* α-cristobalite SiO2(101) with 4.9 single silanols per nm², C atom (in C7H9MgO3; bonded to O and 3 C) of the adsorbed product of the step O-Mg(EtCp)* + O3 → O-Mg(EtCpO3)* (earlier: Mg(EtCp)2 binds at O-H and loses EtCp as EtCpH), coverage 0.61 per nm²: PBEsol ΔSCF on r2SCAN+rVV10 geometries (remark: not checked against measurements; the product may have lower forms) core-level C 1s binding-energy shift (relative to C bonded to 3 C and Mg in gaseous Mg(EtCp)2) 1.39 eV
* bare (-111) surface of monoclinic HfO2, C atom (bonded to H and 3 F) of intact adsorbed CHF3, adsorbate coverage of 0.76 per nm²: r2SCAN ΔSCF on r2SCAN+rVV10 geometries (remark: not checked against measurements; less sure, as electrons probably drifted into a level that the hole pulls down) ΔBE(C 1s) vs. C bonded to H and 3 F in CHF3(g) -1.12 eV, final-state component of the C 1s core-level shift (CLS) vs. C bonded to H and 3 F in gas-phase CHF3 -1.64 eV